Simulation summary

Q: What does PBE give for SnSi3C2Ge2 (Cm, #8) (ε_[100] = +1%, uniaxial)?
A: The D(E) averaged from about 0.2 eV below to about 0.2 eV above E_F is 0.088 states/eV per atom, the energy relative to the unstrained structure is 1.101 meV/atom and the uniaxial stress (tension positive) is 2.148 GPa.